Crystal  Space group  Functional  Colour CIELAB (L*)  Colour CIELAB (a*)  Colour CIELAB (b*)  Colour CIELAB (C*)
orthorhombic La4AsSe3  Cmmm, No. 65  r2SCAN+rVV10  46  -10  -9  13
monoclinic Ca2Mg3Pd2  C2/m, No. 12  r2SCAN  88  1  14  14
PdS2  Pnnm  r2SCAN  63  9  -3  10
cubic Y4PdZn  F-43m, No. 216  r2SCAN  80  -2  -3  4